At the r²SCAN+D3(BJ) level, tin(IV) oxide (SnO₂) in P6₃mc, #186 (remark: doubtful) shows a m_h* (harmonic average over directions) of 1.873 m0.